Computed values

DFT (r2SCAN) gives the (11-20) surface of PbSb2O6-type CaSb2O6 in P-31m (10.6 Å film) a surface energy of 1.5 J/m².

HSE06@PBE gives the (0001) surface of A-type Y2O3 in P-3m1 (5.9 Å film) an ionization potential of 7.6 eV.

RPBE predicts that a (001)-oriented surface of SnF₂ in No. 92 (film thickness 6.4 Å) (remark: doubtful: it includes the strain energy of another functional's geometry) has a surface energy of 0.3 J/m².

DFT-PBEsol gives a neutral vacant As site in In₃P₂As in No. 119 (30-atom host supercell) (remark: doubtful: the moment doesn't fit the electron count, so bands are partly filled on this k-mesh) a computed energy separation between the highest filled and lowest empty states of 0.000 eV.

DFT-PBE gives a (100)-oriented slab of TiSi₂ (t ≈ 7 Å, outermost Ti atoms replaced with Hf) a computed energy band gap of 0.0 eV.

DFT-PBEsol predicts that the (11-20) surface of InAlPAs in P3m1 (6.1 Å film) has a surface energy of 0.7 J/m².

DFT-PBE predicts that a neutral In antisite on the Sc site (site 1 of 2) in InAlSc₄N₆ in No. 12 (24-atom host supercell) has an average outward breathing displacement of the defect's nearest neighbours of 0.051 Å and a maximum displacement of a host atom from its unrelaxed position of 0.065 Å.

DFT-PBEsol gives W on the Nb site in ordered Ta₀.₅Nb₀.₅C in No. 166 (sublattice concentration 1/7) a D(E) averaged from about 0.4 eV below to about 0.4 eV above E_F of 0.345 states/eV per atom.

DFT-PBEsol predicts that a (100)-oriented surface of Ga₃PAsSb in No. 44 (film thickness 8.2 Å) (remark: doubtful: it includes the strain energy of another functional's geometry) has a surface energy of 0.7 J/m².

DFT-PBE gives Al on the Si site (site 2 of 5) in Ge₇Si₅ in No. 156 (sublattice concentration 1/15) a substitution energy of 0.2 eV.

PET-OMAD-S (machine-learned potential) predicts that a neutral vacant Nb site in Ru₂NbTi in No. 225 (32-atom simulation cell, with respect to the elemental phases) has a ΔE_f of 1.1 eV.

DFT-PBEsol predicts that a (101̄0)-oriented surface of NbTa₅N₆ in No. 189 (film thickness 4.5 Å) has a computed energy band gap of 0.0 eV.